Computed values

[HSE06] monoclinic ZrO2, strontium at the zirconium position, charge -1, spin 1/2, about C1 symmetry, nucleus: Zr with 7 O at 2.05 to 2.25 Å, 3.14 Å from the atom with the most spin (remark: this charge is never the stable one; the isotropic part is numerically unsure by about 3 MHz; the isotropic part lacks core polarization): principal ⁹¹Zr hyperfine value (smallest in size) = 3.90 MHz, principal ⁹¹Zr hyperfine value (middle in size) = 3.98 MHz, principal ⁹¹Zr hyperfine value (largest in size) = 4.38 MHz
[HSE06] zircon-type ZrSiO4, silicon vacancy complexed with phosphorus at the silicon position, charge 0, spin 1/2, about Cs symmetry, nucleus: Zr with 8 O at 2.11 to 2.27 Å, 4.83 Å from the atom with the most spin (remark: the isotropic part is numerically unsure by about 3 MHz; the isotropic part lacks core polarization): principal ⁹¹Zr hyperfine value (smallest in size) = 0.45 MHz, principal ⁹¹Zr hyperfine value (middle in size) = 0.45 MHz, principal ⁹¹Zr hyperfine value (largest in size) = 0.52 MHz
[HSE06] monoclinic HfO2 (P21/c), zirconium at the hafnium position complexed with strontium at the hafnium position, charge -1, spin 1/2, about C1 symmetry, nucleus: Zr with 7 O at 1.94 to 2.29 Å, part of the defect, 3.84 Å from the atom with the most spin (remark: the isotropic part is numerically unsure by about 3 MHz; the isotropic part lacks core polarization): principal ⁹¹Zr hyperfine value (smallest in size) = -0.09 MHz, principal ⁹¹Zr hyperfine value (middle in size) = 0.16 MHz, principal ⁹¹Zr hyperfine value (largest in size) = 0.21 MHz